Crystal, Symmetry, System, Method, Remark, Result
polar orthorhombic (Pca21) HfO2 with Pr on 12.5% of the cation sites and compensating vacancies on 3.12% of the O sites, -, "stress-free, one quasi-random Hf28Pr4O62 cell", r²SCAN+rVV10, the polar phase is strongly distorted, density 9.911 g/cm^3; effective polar optical phonon frequency 274 cm-1
Ir, "Fm-3m, #225", "randomly placed interstitial O atoms, N_defects/N_sites = 12.0/100", GGA-PBEsol, -, density 21.0 g/cm^3; volume change relative to the perfect crystal with the same number of lattice sites (uncertainty at least 0.5 percentage points) 9.1 %
Sr-doped polar orthorhombic Hf0.5Zr0.5O2 (Pca2₁) with Sr on 6.25% of cation sites and charge-compensating vacancies on 3.12% of O sites, -, "(111) layer biaxially strained by 0%, one Hf15Zr15Sr2O62 quasirandom cell, no configurational averaging", r²SCAN+rVV10, -, density 7.955 g/cm^3; effective polar optical phonon frequency 297 cm-1
monoclinic (P21/c) HfO2 with Sr on 3.12% of the cation sites and compensating vacancies on 1.56% of the O sites, -, "stress-free, one quasi-random Hf31SrO63 cell", r²SCAN+rVV10, -, density 9.971 g/cm^3; effective polar optical phonon frequency 339 cm-1
Mg-doped tetragonal (P42/nmc) Hf0.5Zr0.5O2 with Mg on 6.25% of cation sites and compensating vacancies on 3.12% of O sites, -, "film constrained in plane to the (111) net of the polar phase, biaxially strained by 0%, own lowest-energy orientation, alloy modeled by one Hf15Zr15Mg2O62 SQS", r²SCAN+rVV10, "the tetragonal cell is distorted, and is tetragonal only on average", density 7.990 g/cm^3; effective polar optical phonon frequency 247 cm-1
"lanthanum and scandium co-doped monoclinic Hf0.5Zr0.5O2 (P21/c) on 6.25% and 6.25% of cation sites respectively, with 3.12% of O sites vacant for charge compensation", -, "σ = 0, single SQS configuration, Hf14Zr14La2Sc2O62", r²SCAN+rVV10, -, density 7.592 g/cm^3; effective polar optical phonon frequency 326 cm-1
IrSi, "Pnma, #62", "randomly placed Ir atoms on Si sites, c = 6.0/100 per lattice site, or 12% relative to Si sites only", GGA-PBEsol, "a cell changed shape, which a film might not allow", density 13.9 g/cm^3; volume change relative to the perfect crystal with the same number of lattice sites (uncertainty at least 0.5 percentage points) 2.4 %
amorphous Ru80C20 (a-Ru80C20), -, melt-and-quench method, GGA-PBEsol, not fully relaxed; a learned potential made the glass, density 11.3 g/cm^3
crystalline Ga2(NiPr2)2H4, -, "molecular crystal, sp. gr. C2/c, Z(primitive) = 2, assumed isotypic with the Al analogue", rev-vdW-DF2, -, density 1.420 g/cm^3; lattice parameter along the unique axis 15.410 Å; frequency of the lowest optical mode at the Γ point 9 cm-1
"wz-Zn0.67Mg0.33O with Hf and compensating vacancies on 2.08% and 2.08% of the cation lattice sites, respectively", -, "σ = 0, single SQS configuration, Zn30Mg16HfO48", r²SCAN+rVV10, -, "density 4.864 g/cm^3; ω_eff,⊥ of the polar phonons (⊥ c) 437 cm-1; effective polar phonon frequency parallel to c 355 cm-1"
"Ca and Zr co-doped wurtzite Al0.75Sc0.25N (4.17% and 4.17% of cation sites, respectively)", -, "σ = 0, single SQS configuration, Al32Sc12Zr2Ca2N48", r²SCAN+rVV10, -, "density 3.470 g/cm^3; ω_eff,⊥ of the polar phonons (⊥ c) 599 cm-1; effective polar phonon frequency parallel to c 488 cm-1"
polar orthorhombic (Pca21) HfO2 with Mg on 6.25% of the cation sites and Ta on 12.5% of the cation sites, -, "σ = 0, single SQS configuration, Hf26Ta4Mg2O64", r²SCAN+rVV10, -, density 10.206 g/cm^3; effective polar optical phonon frequency 306 cm-1
MoSi2, "I4/mmm, #139", "randomly placed Si atoms on Mo sites, c = 12.2/100 per lattice site, or 37% relative to Mo sites only", GGA-PBEsol, the lattice partly rebuilt itself on relaxing, density 5.05 g/cm^3; volume change relative to the perfect crystal with the same number of lattice sites (uncertainty at least 0.5 percentage points) 5.3 %
wurtzite-structure AlN with 8.33% of its cation sites occupied by Y, -, "σ = 0, single SQS configuration, Al44Y4N48", r²SCAN+rVV10, -, "density 3.516 g/cm^3; ω_eff,⊥ of the polar phonons (⊥ c) 637 cm-1; effective polar phonon frequency parallel to c 567 cm-1"
wurtzite-structure ZnO with 50% of its cation sites occupied by Mg, -, "(0001) layer biaxially strained by +2%, one Zn24Mg24O48 quasirandom cell, no configurational averaging", r²SCAN+rVV10, -, "density 4.260 g/cm^3; ω_eff,⊥ of the polar phonons (⊥ c) 451 cm-1; effective polar phonon frequency parallel to c 385 cm-1"
monoclinic (P21/c) ZrO2 with Al on 18.8% of the cation sites and compensating vacancies on 4.69% of the O sites, -, "stress-free, one quasi-random Zr26Al6O61 cell", r²SCAN+rVV10, -, density 5.401 g/cm^3; effective polar optical phonon frequency 338 cm-1
Gd-doped polar orthorhombic ZrO2 (Pca2₁) with Gd on 6.25% of cation sites and charge-compensating vacancies on 1.56% of O sites, -, "(001) layer biaxially strained by +1%, one Zr30Gd2O63 quasirandom cell, no configurational averaging", r²SCAN+rVV10, -, density 6.041 g/cm^3; effective polar optical phonon frequency 282 cm-1
Co, "P63/mmc, #194", "randomly placed P atoms on Co sites, concentration of 12.0 per 100 lattice sites, magnetic moments initialized parallel", GGA-PBEsol, -, density 8.99 g/cm^3; volume change relative to the perfect crystal with the same number of lattice sites (uncertainty at least 0.5 percentage points) -0.3 %
polar orthorhombic (Pca21) HfO2 with uncompensated vacancies on 3.12% of the O sites, -, "(111) film at -2% biaxial strain, Hf32O62 cell", r²SCAN+rVV10, -, density 10.827 g/cm^3; effective polar optical phonon frequency 329 cm-1
Al3Sc, Pm-3m, "randomly placed Sc vacancies, 2.9 per 100 lattice sites, or 12% of the Sc sites", GGA-PBEsol, -, density 3.00 g/cm^3; volume change relative to the perfect crystal with the same number of lattice sites (uncertainty at least 0.5 percentage points) -1.3 %
crystalline Nb4Cl16F4, -, "molecular solid crystallizing in P-1, primitive cell containing 1 formula unit", rev-vdW-DF2, -, density 2.702 g/cm^3; frequency of the lowest optical mode at the Γ point 33 cm-1
solid Hf(C9H13)(C5H5)Cl2 (C9H13 has SMILES CCCCc1ccc[cH-]1), -, "molecular crystal, space group Pna21, 4 formula units per primitive cell, hypothetical packing copied from the Zr analogue", rev-vdW-DF2, -, density 2.021 g/cm^3; shortest of the three unit-cell edge lengths 6.579 Å; lattice constant along the cell axis of intermediate length 10.370 Å; longest lattice parameter 20.993 Å
"Mg-doped m-Hf0.5Zr0.5O2 (P21/c), 3.12 cat% Mg, with 1.56% compensating O vacancies", -, "σ = 0, single SQS configuration, Zr16Hf15MgO63", r²SCAN+rVV10, -, density 7.746 g/cm^3; effective polar optical phonon frequency 347 cm-1
ZrO2 (Pca2₁) doped with Ce at 12.5% of the cation sublattice, -, "(001) layer biaxially strained by 0%, one Zr28Ce4O64 quasirandom cell, no configurational averaging", r²SCAN+rVV10, -, density 6.159 g/cm^3; effective polar optical phonon frequency 287 cm-1
Y-doped polar orthorhombic ZrO2 (Pca2₁) with Y on 6.25% of cation sites and charge-compensating vacancies on 1.56% of O sites, -, "(001) layer biaxially strained by -1%, one Zr30Y2O63 quasirandom cell, no configurational averaging", r²SCAN+rVV10, -, density 6.022 g/cm^3; effective polar optical phonon frequency 306 cm-1
polar orthorhombic (Pca21) Hf0.5Zr0.5O2 with Al on 6.25% of the cation sites and Ta on 6.25% of the cation sites, -, "σ = 0, single SQS configuration, Hf14Zr14Al2Ta2O64", r²SCAN+rVV10, -, density 8.185 g/cm^3; effective polar optical phonon frequency 305 cm-1
La-doped polar orthorhombic ZrO2 (Pca2₁) with La on 6.25% of cation sites and charge-compensating vacancies on 1.56% of O sites, -, "(001) layer biaxially strained by 0%, one Zr30La2O63 quasirandom cell, no configurational averaging", r²SCAN+rVV10, -, density 6.038 g/cm^3; effective polar optical phonon frequency 292 cm-1
wurtzite GaN with Y on 41.7% of the cation sites, -, "stress-free, one quasi-random Ga28Y20N48 cell", r²SCAN+rVV10, -, "density 5.524 g/cm^3; ω_eff,⊥ of the polar phonons (⊥ c) 461 cm-1; effective polar phonon frequency parallel to c 391 cm-1"
a-Ta50Si20N30, -, non-spin-polarized, PBEsol on rescaled r²SCAN cells, not checked against measurements; a learned potential made the glass, density 12.44 g/cm^3
solid Al2(NEt2)2(tBu)Cl3, -, "molecular crystal, sp. gr. P21/c, Z(primitive) = 4, assumed isotypic with the Ga analogue", rev-vdW-DF2, -, density 1.296 g/cm^3; lattice parameter along the unique axis 11.998 Å
solid Mo(iPr-amd)(C5Me5)(NtBu), -, "molecular solid, SG P212121, 4 f.u./primitive cell", rev-vdW-DF2, -, density 1.285 g/cm^3; shortest of the three unit-cell edge lengths 9.015 Å; lattice constant along the cell axis of intermediate length 14.758 Å; longest lattice parameter 17.238 Å
polar orthorhombic (Pca21) Hf0.5Zr0.5O2 with Sr on 3.12% of the cation sites and compensating vacancies on 1.56% of the O sites, -, "(111) film at +1% biaxial strain, one quasi-random Zr16Hf15SrO63 cell", r²SCAN+rVV10, -, density 7.951 g/cm^3; effective polar optical phonon frequency 293 cm-1